r2SCAN+rVV10 predicts that Fe substituting for Al in 2H delafossite copper aluminum oxide (sublattice concentration 1/8) has a substitution energy E_sub of 4.64 eV. MACE-MPA-0 (machine-learned potential) predicts that Ag substituting for Au in Hf3Au2Al (space group Fd-3m) (1 in 8) has a substitution energy E_sub of 0.93 eV. LDA gives P substituting for Se in Hg4SeTe3 (space group Pmn21) (1 in 4) (remark: doubtful: it includes the strain energy of another functional's geometry) a substitution energy E_sub of 0.94 eV. r2SCAN predicts that Ta substituting for Zr (next to 4 Hf, 4 Zn and 4 Zr) in HfZr4Zn3 intermetallic (space group P4/mmm) (sublattice concentration 1/16) (remark: doubtful: the cell may not be fully relaxed) has a substitution energy E_sub of 0.70 eV. PBEsol gives Sb substituting for Al in Rh2O3(II)-type alumina (sublattice concentration 1/16) a substitution energy E_sub of 6.93 eV. HSE06 predicts that P substituting for N (3-fold site) in BaN3Cl (space group P21/m) (1 in 18) has a substitution energy E_sub of 1.00 eV. r2SCAN-L gives W substituting for Ta in TaNbCo3Cu intermetallic (space group Amm2) (sublattice concentration 1/6) (remark: doubtful: it includes the strain energy of another functional's geometry) a substitution energy E_sub of 0.61 eV. HSE06 gives Si substituting for In in La2Ag4InGa3 intermetallic (space group P-4m2) (sublattice concentration 1/4) (remark: doubtful: it includes the strain energy of another functional's geometry) a substitution energy E_sub of 0.24 eV.